According to MACE-MPA-0 (machine-learned potential), Ti5MoCo4 in P4/mmm has a Hill shear modulus of 47.61 GPa, a polycrystalline Young's modulus (Hill) of 130.2 GPa, a C11 of 232.0 GPa, a C12 of 151.2 GPa, a C13 of 121.7 GPa and a C33 of 221.6 GPa.
At the DFT-PBEsol level, Ba2SrSb2 in P-3m1 shows a Hill shear modulus of 12.66 GPa, a polycrystalline Young's modulus (Hill) of 33.17 GPa, a C11 of 48.07 GPa, a C12 of 25.48 GPa and a C13 of 17.63 GPa.
According to SevenNet-0 (machine-learned potential), Cu2ZnGeTe2S2 in Fmm2 has a Hill shear modulus of 12.05 GPa, a polycrystalline Young's modulus (Hill) of 33.70 GPa, a highest zone-center phonon frequency of the computed cell of 270.3 cm^-1, a Cu2ZnGeTe4–Cu2ZnGeS4 mixing energy (I-42m endmembers as reference) of 45.47 meV atom⁻¹, a Poisson's ratio (Hill) of 0.398 and a v_L (polycrystal) of 3.696 km/s.
According to MACE-MPA-0 (machine-learned potential), Cu2PbGe3As6 in P1 has a Hill shear modulus of 16.62 GPa, a polycrystalline Young's modulus (Hill) of 45.20 GPa, a highest zone-center phonon frequency of the computed cell of 240.6 cm^-1, a CuGe2As3–CuPb2As3 mixing energy (Cc endmembers as reference) of 4.629 meV atom⁻¹, a Poisson's ratio (Hill) of 0.360 and a v_L (polycrystal) of 3.616 km/s.
According to SevenNet-0 (machine-learned potential), TaW2MoP4 in C2 has a Hill shear modulus of 61.93 GPa, a polycrystalline Young's modulus (Hill) of 169.6 GPa, a Poisson's ratio (Hill) of 0.369, a v_L (polycrystal) of 5.282 km/s, a transverse wave speed c_T in a polycrystalline solid of 2.403 km/s and a θ_D from the mean sound velocity of 327.9 K.
At the PET-OMat-S (machine-learned potential) level, NaScTe2 in R-3m shows a Hill shear modulus of 18.55 GPa, a polycrystalline Young's modulus (Hill) of 46.63 GPa, a C11 of 65.03 GPa, a C12 of 17.74 GPa, a C13 of 19.46 GPa and a C33 of 47.19 GPa.
At the SevenNet-l3i5+D3(BJ) (machine-learned potential) level, Ba2ZnO2ClBr in I4mm shows a Hill shear modulus of 24.87 GPa, a polycrystalline Young's modulus (Hill) of 63.86 GPa, a C11 of 96.38 GPa, a C12 of 67.21 GPa, a C13 of 26.81 GPa and a C33 of 52.45 GPa.
At the SevenNet-0+D3(BJ) (machine-learned potential) level, KAlGeO4 in I-4 shows a Hill shear modulus of 18.85 GPa, a polycrystalline Young's modulus (Hill) of 50.37 GPa, a C11 of 101.0 GPa, a C12 of 25.72 GPa, a C13 of 37.47 GPa and a C33 of 63.34 GPa.
According to MACE-MPA-0 (machine-learned potential), Zn5Ag in P4/mmm (remark: doubtful: the cell is unstable against strain in DFT) has a Hill shear modulus of 16.00 GPa, a polycrystalline Young's modulus (Hill) of 44.53 GPa, a C11 of 99.99 GPa, a C12 of 54.67 GPa, a C13 of 54.55 GPa and a C33 of 87.92 GPa.
According to MACE-MPA-0 (machine-learned potential), YInGe2O7 in C2 has a Hill shear modulus of 43.14 GPa, a polycrystalline Young's modulus (Hill) of 115.6 GPa, a highest zone-center phonon frequency of the computed cell of 833.8 cm^-1, a Poisson's ratio (Hill) of 0.340, a v_L (polycrystal) of 5.956 km/s and a transverse wave speed c_T in a polycrystalline solid of 2.935 km/s.
According to PET-OMAD-S (machine-learned potential), ScTi2Al4 in I4/mmm has a Hill shear modulus of 56.10 GPa, a polycrystalline Young's modulus (Hill) of 139.3 GPa, a C11 of 164.9 GPa, a C12 of 68.53 GPa, a C13 of 61.69 GPa and a C33 of 112.5 GPa.
According to SevenNet-0 (machine-learned potential), In3GaAs3Sb in Cm has a Hill shear modulus of 16.48 GPa, a polycrystalline Young's modulus (Hill) of 43.78 GPa, a Poisson's ratio (Hill) of 0.328, an empirically predicted hardness H_V of 2.489 GPa, a v_L (polycrystal) of 3.483 km/s and a transverse wave speed c_T in a polycrystalline solid of 1.762 km/s.
At the PET-OMat-S (machine-learned potential) level, ScTiPd2 in P4/mmm shows a Hill shear modulus of 30.93 GPa, a polycrystalline Young's modulus (Hill) of 85.50 GPa, a C11 of 144.0 GPa, a C12 of 110.5 GPa, a C13 of 108.5 GPa and a C33 of 144.6 GPa.
At the PET-OMat-S (machine-learned potential) level, GePb3C3Sn in Amm2 shows a Hill shear modulus of 35.19 GPa, a polycrystalline Young's modulus (Hill) of 89.47 GPa, a Poisson's ratio (Hill) of 0.271, a v_L (polycrystal) of 3.715 km/s, a transverse wave speed c_T in a polycrystalline solid of 2.082 km/s and a θ_D from the mean sound velocity of 247.3 K.
At the PET-OMAD-S (machine-learned potential) level, ScPdIn5 in P4/mmm shows a Hill shear modulus of 23.85 GPa, a polycrystalline Young's modulus (Hill) of 64.43 GPa, a C11 of 108.7 GPa, a C12 of 45.04 GPa, a C13 of 58.31 GPa and a C33 of 107.5 GPa.
At the PET-OMat-S (machine-learned potential) level, Mg6GeO8 in Fm-3m shows a Hill shear modulus of 96.43 GPa, a polycrystalline Young's modulus (Hill) of 233.5 GPa, a C11 of 234.9 GPa, a C12 of 84.40 GPa, a C44 of 113.8 GPa and a Poisson's ratio (Hill) of 0.211.